r2SCAN predicts that BaScCo3 (R3m) has a theoretical E_gap of 0.00 eV.
HSE06 gives anhydrous carnotite (KUVO6) a theoretical E_gap of 3.84 eV.
r2SCAN gives AgScMoO5 (P63/mmc, #194) a theoretical E_gap of 2.51 eV.
r2SCAN predicts that TiVOsAl (F-43m) has a theoretical E_gap of 0.00 eV.